With DFT-r2SCAN, we obtain for Chevrel-phase MgMo3Se4 (P-1) an energy separation between the two highest valence bands of 0.12 eV.
Calculations on Sr(ClO₃)₂ (#43) with DFT-r2SCAN yield an energy separation between the two highest valence bands of 0.00 eV.
With DFT-r2SCAN, we obtain for Li8P2Se (Immm) an energy separation between the two highest valence bands of 0.05 eV.
Calculations on RbPdPS4 (I4/mcm) with r2SCAN+rVV10 yield an energy separation between the two highest valence bands of 0.23 eV.
Calculations on CH₅BN₂S (#62) with r2SCAN+rVV10 yield an energy separation between the two highest valence bands of 0.00 eV.
Calculations on GeSi (#4) with DFT-r2SCAN yield an energy separation between the two highest valence bands of 0.01 eV.
With DFT-r2SCAN, we obtain for SmMoO₄F (#14) an energy separation between the two highest valence bands of 0.00 eV.
Calculations on Li2MgSi (P-43m) with DFT-r2SCAN yield an energy separation between the two highest valence bands of 0.02 eV.
With r2SCAN+rVV10, we obtain for K₂Tb₂ZrSe₆ (#12) an energy separation between the two highest valence bands of 0.01 eV.
Calculations on C₁₀H₁₆Cl₂N₄ (#15) with r2SCAN+rVV10 yield an energy separation between the two highest valence bands of 0.00 eV.
Calculations on C5H13NO7 (P21) with r2SCAN+rVV10 yield an energy separation between the two highest valence bands of 0.00 eV.
Calculations on ErY₃S₆ (#148) with r2SCAN+rVV10 yield an energy separation between the two highest valence bands of 0.00 eV.
With r2SCAN+rVV10, we obtain for LaBiSe₃ (#62) an energy separation between the two highest valence bands of 0.00 eV.
Calculations on Fr2HF (I41/amd) with r2SCAN+rVV10 yield an energy separation between the two highest valence bands of 0.00 eV.
With DFT-r2SCAN, we obtain for CaAl₁₂O₁₉ (#186) an energy separation between the two highest valence bands of 0.00 eV.
With r2SCAN+rVV10, we obtain for Ba₂AgP (#160) an energy separation between the two highest valence bands of 0.05 eV.
With r2SCAN+rVV10, we obtain for K2LiGaBi2 (Ibam) an energy separation between the two highest valence bands of 0.07 eV.
Calculations on Ga₂AlN₃ (#44) with DFT-r2SCAN yield an energy separation between the two highest valence bands of 0.00 eV.
With DFT-r2SCAN, we obtain for BaGaB4O8(OH)·H2O (C2/c) an energy separation between the two highest valence bands of 0.00 eV.
Calculations on C₁₀H₂F₄ (#14) with r2SCAN+rVV10 yield an energy separation between the two highest valence bands of 0.00 eV.
Calculations on Zn₂AlO₂N (#36) with DFT-r2SCAN yield an energy separation between the two highest valence bands of 0.03 eV.
Calculations on Li₃Dy₂TmSe₆ (#12) with DFT-r2SCAN yield an energy separation between the two highest valence bands of 0.00 eV.
Calculations on NaSeF5 (Pnma) with DFT-r2SCAN yield an energy separation between the two highest valence bands of 0.00 eV.
With r2SCAN+rVV10, we obtain for Cs₂K₂HgBi₂ (#166) an energy separation between the two highest valence bands of 0.25 eV.
With DFT-r2SCAN, we obtain for NaLiNb₂Te₄ (#164) an energy separation between the two highest valence bands of 0.42 eV.
With DFT-r2SCAN, we obtain for Rb2KScF6 (I4/m) an energy separation between the two highest valence bands of 0.00 eV.
Calculations on LiBaNdS3 (Pnma) with r2SCAN+rVV10 yield an energy separation between the two highest valence bands of 0.00 eV.
With r2SCAN+rVV10, we obtain for Tl₃Sm₂DyS₆ (#12) an energy separation between the two highest valence bands of 1.06 eV.
With DFT-r2SCAN, we obtain for RbZn₂AsH₂ (#63) an energy separation between the two highest valence bands of 0.36 eV.
Calculations on HgBeSe₂ (#33) with DFT-r2SCAN yield an energy separation between the two highest valence bands of 0.00 eV.
With DFT-r2SCAN, we obtain for HoAgS2 (P43212) an energy separation between the two highest valence bands of 0.00 eV.
With DFT-r2SCAN, we obtain for K₆ZnO₄ (#186) an energy separation between the two highest valence bands of 0.00 eV.